Calculated properties

[LAK on r²SCAN geometries] low-density a-InGaZnO4 model with ρ = 5.24 g·cm⁻³, O atom (bonded to 3 Ga; 3.20 Å from the defect) at an O vacancy (charge +2; the missing O was bonded to 1 In, 1 Ga and 1 Zn; nearest metals In at 2.6 Å, Zn at 2.9 Å and Zn at 3.4 Å) (remark: such values missed their lab check; a learned potential made the glass; includes a lasting rearrangement of the glass): quadrupole coupling C_Q of ¹⁷O = 3.80 MHz